Computed values

4H-silicon carbide in P63mc, pair made of a carbon-on-silicon antisite and scandium incorporated on the silicon sublattice (C_{Si}–Sc_{Si}), lowest-energy structure taken separately for each charge / HSE06 (remark: not checked against measurements) / relaxation volume (charge +1, Fermi level at the valence band top): -0.4 Å³ / relaxation volume (charge +1, Fermi level at the conduction band bottom): -0.1 Å³ / slope of the formation energy with tensile biaxial strain in the (001) plane (charge +1, Fermi level at the valence band top): -66 meV/% / slope of the formation energy with tensile strain under uniaxial stress along [100] (charge +1, Fermi level at the valence band top, minimum over orientations): -49 meV/% / slope of the formation energy with tensile strain under uniaxial stress along [100] (charge +1, Fermi level at the valence band top, maximum over orientations): 13 meV/%
wurtzite aluminum nitride, pair made of sulfur incorporated on the nitrogen sublattice and a vacancy on the nitrogen sublattice (S_{N}–V_{N}), lowest-energy structure taken separately for each charge / DD-r2SCAN (remark: not checked against measurements) / relaxation volume (charge -1, Fermi level at the valence band top): 14.4 Å³ / relaxation volume (charge -1, Fermi level at the conduction band bottom): 7.4 Å³ / slope of the formation energy with tensile biaxial strain in the (001) plane (charge -1, Fermi level at the valence band top): -350 meV/% / slope of the formation energy with tensile strain under uniaxial stress along [100] (charge -1, Fermi level at the valence band top, minimum over orientations): -181 meV/% / slope of the formation energy with tensile strain under uniaxial stress along [100] (charge -1, Fermi level at the valence band top, maximum over orientations): -71 meV/%
α-aluminum oxide in R-3c, pair made of chlorine incorporated on the oxygen sublattice and gallium incorporated on the aluminum sublattice (Cl_{O}–Ga_{Al}), lowest-energy structure taken separately for each charge / HSE06 (remark: not checked against measurements) / relaxation volume (charge +2, Fermi level at the valence band top): 16.8 Å³ / relaxation volume (charge +2, Fermi level at the conduction band bottom): 33.3 Å³
monoclinic hafnia, pair made of silicon incorporated on the hafnium sublattice and yttrium incorporated on the hafnium sublattice (Si_{Hf}–Y_{Hf}), lowest-energy structure taken separately for each charge / DD-r2SCAN (remark: not checked against measurements) / relaxation volume (charge -1, Fermi level at the valence band top): 11.6 Å³ / relaxation volume (charge -1, Fermi level at the conduction band bottom): 10.3 Å³ / slope of the formation energy with tensile biaxial strain in the (001) plane (charge -1, Fermi level at the valence band top): -15 meV/% / slope of the formation energy with tensile strain under uniaxial stress along [100] (charge -1, Fermi level at the valence band top): -68 meV/%